Calculated properties

When a defect of charge +2 consisting of holes self-trapped as a peroxide in a loosely packed amorphous InGaZnO4 network of density 5.53 g/cm³ (on atoms within a few Å of an O site at the top of the valence band, originally bonded to Ga at 2.00 Å, Zn at 2.06 Å, In at 2.08 Å, In at 2.16 Å) is calculated with DFT-r2SCAN (remark: a learned potential made the glass; not checked against measurements, and a related check on crystals missed; a single hole may be bound too weakly; one site in one model; includes a lasting rearrangement of the glass; a lower form of another sort isn't counted; the holes would rather be in the valence band), the defect correlation energy U_eff is -0.15 eV.
We ran DFT-r2SCAN on a Si dangling bond (backed by two Si and one O) near the interface of HfSiO4 on Si(001) (0.6 Å into the Si from interface 2, the lower (001) face of Si against HfSiO4) (remark: one site in one model; a nearby site is lower; a lower state of another sort isn't counted; the same calculation in HSE06 failed its lab check) and found that its effective correlation energy U for defect charge q = 0 is 0.80 eV.
When nitrogen incorporated in place of oxygen in an amorphous oxide of In, Ga and Zn in the atomic ratio 1:3:2 (at an O site originally bonded to Ga at 1.84 Å, Zn at 1.88 Å, In at 2.22 Å) is calculated with HISS (remark: a learned potential made the glass; not checked against measurements, and a related check on crystals missed; a single hole may be bound too weakly; one site in one model), the defect correlation energy U_eff is 0.55 eV.
When interstitial O near the interface of orthorhombic HfO2(100) on amorphous SiO2 (1.3 Å into the amorphous SiO2 from interface 1, bonded to 1 O + 1 Si at charge 0, bonded to 1 Hf + 1 Si at charge -2) is calculated with DFT-r2SCAN (remark: one site in one model; the same calculation in HSE06 missed its lab check), the effective correlation energy U for defect charge q = -1 is -0.92 eV.
We ran HSE06 (relaxed in HSE06) on a peroxo species hosting self-trapped holes (charge state +2) in amorphous In-Ga-Zn-O (cation composition 2:1:2) (on atoms within a few Å of an O site at the top of the valence band, originally bonded to In at 2.06 Å, In at 2.08 Å, Zn at 2.09 Å, Zn at 2.20 Å) (remark: a learned potential made the glass; not checked against measurements, and a related check on crystals missed; one site in one model; a lower form of another sort isn't counted) and found that its defect correlation energy U_eff is -0.31 eV.
We ran TASK on a silicon monovacancy near the interface of Si3N4 with the (001) face of silicon (3.8 Å into the Si from interface 2, at a site bonded to 4 Si) (remark: one site in one model; includes a wider rearrangement of the stack; the same calculation in HSE06 missed its lab check) and found that its effective correlation energy U for defect charge q = -1 is 0.68 eV.
When interstitial O in a non-crystalline In-Ga-Zn mixed oxide (In:Ga:Zn = 4:2:3 by moles of metal) (at a site where it rests at charge 0 as a peroxide ion, with O bonded to In at 2.12 Å, In at 2.20 Å, In at 2.55 Å, and O bonded to Zn at 1.94 Å, In at 2.18 Å, Ga at 2.23 Å) is calculated with DD-PBE0 (remark: a learned potential made the glass; not checked against measurements, and a related check on crystals missed; a single hole may be bound too weakly; one site in one model; includes a lasting rearrangement of the glass), the defect correlation energy U_eff is -0.90 eV.
We ran HISS on interstitial oxygen in amorphous Ga2O3 (at a site where it rests at charge 0 as a peroxide ion, with O bonded to Ga at 1.97 Å, Ga at 1.98 Å, and O bonded to Ga at 1.94 Å, Ga at 1.95 Å) (remark: a learned potential made the glass; not checked against measurements, and a related check on crystals missed; a single hole may be bound too weakly; one site in one model) and found that its defect correlation energy U_eff is -0.71 eV.
When interstitial O in a non-crystalline In-Ga-Zn mixed oxide (In:Ga:Zn = 4:1:1 by moles of metal) (at a site where it rests at charge 0 as a peroxide ion, with O bonded to In at 2.22 Å, In at 2.30 Å, In at 2.30 Å, and O bonded to In at 2.16 Å, In at 2.17 Å) is calculated with DD-PBE0 (remark: a learned potential made the glass; not checked against measurements, and a related check on crystals missed; a single hole may be bound too weakly; one site in one model; includes a lasting rearrangement of the glass), the defect correlation energy U_eff is -0.97 eV.
We ran DFT-r2SCAN on a near-interface O vacancy in Al2O3/4H-SiC(0001) (3.4 Å into the amorphous Al2O3 from interface 1, the Si face, (0001), of 4H-SiC against Al2O3, at a site bonded to 3 Al) (remark: one site in one model; includes a wider rearrangement of the stack; not converged with the cell's size; a lower structure may be missing; the same calculation in HSE06 missed its lab check) and found that its effective correlation energy U for defect charge q = +1 is -1.72 eV.
When a Mo vacancy near the interface of h-BN on monolayer MoS2 (3.1 Å into the monolayer MoS2 from interface 2, at a site bonded to 6 S) is calculated with HSE06+D3(BJ) (remark: one site in one model; the carrier is trapped on other atoms nearby; not converged with the cell's size; a broken-symmetry spin state; this method missed its lab check), the effective correlation energy U for defect charge q = +1 is 0.42 eV, the effective correlation energy U for defect charge q = 0 is 0.84 eV, the effective correlation energy U for defect charge q = -1 is 0.73 eV and the effective correlation energy U for defect charge q = -2 is 0.85 eV.
We ran DFT-HSE06 on interstitial O in a non-crystalline In-Ga-Zn mixed oxide (In:Ga:Zn = 1:3:6 by moles of metal) (at a site where it rests at charge 0 as a peroxide ion, with O bonded to Zn at 1.96 Å, Zn at 1.98 Å, and O bonded to Zn at 2.01 Å, Zn at 2.07 Å) (remark: a learned potential made the glass; not checked against measurements, and a related check on crystals missed; a single hole may be bound too weakly; one site in one model; includes a lasting rearrangement of the glass) and found that its defect correlation energy U_eff is -0.60 eV.
When O_i in a-In-Ga-O (In:Ga = 1:1) (at a site where it rests at charge 0 as a peroxide ion, with O bonded to Ga at 1.93 Å, and O bonded to Ga at 1.87 Å, Ga at 1.91 Å) is calculated with DD-PBE0 (remark: a learned potential made the glass; not checked against measurements, and a related check on crystals missed; a single hole may be bound too weakly; one site in one model), the defect correlation energy U_eff is -0.37 eV.
When a molecule of O2 occupying an interstice in an amorphous oxide of Ga and Zn in the atomic ratio 2:1 (at a site beside a void where it rests at charge 0 as a triplet O2 molecule, with O bonded to Zn at 2.34 Å, Zn at 2.48 Å, and O bonded to Zn at 2.37 Å) is calculated with DFT-HSE06 (remark: a learned potential made the glass; not checked against measurements, and a related check on crystals missed; one site in one model; includes a lasting rearrangement of the glass), the defect correlation energy U_eff is 0.85 eV.
When an O vacancy near the interface of nitrided SiO2 on the polar faces of 4H-SiC (3.9 Å into the amorphous SiO2 from interface 1, the Si face, (0001), of 4H-SiC against nitrided SiO2, at a site bonded to 2 Si) is calculated with DFT-HSE06 (remark: one site in one model; not converged with the cell's size; this method missed its lab check), the effective correlation energy U for defect charge q = +1 is -1.01 eV.
When an N vacancy near the interface of Si3N4 on the polar faces of Al0.25Ga0.75N (4.0 Å into the amorphous Si3N4 from interface 2, the N face, (000-1), of Al0.25Ga0.75N against Si3N4, at a site bonded to 3 Si) is calculated with DFT-HSE06 (remark: one site in one model; not converged with the cell's size; this method missed its lab check), the effective correlation energy U for defect charge q = +2 is -1.09 eV.